GeSiS4 (I-4) was studied in r2SCAN, where its net magnetic moment equals 0.00 μB per atom.
FeVO3 (R-3) was studied in r²SCAN+U, where its net magnetic moment equals 0.60 μB per atom. As measured, FeVO3 (phase not stated) has a saturation moment per atom of 0.03 μB (4.2 K, at 11 kG, weak net moment, vibrating coil magnetometer).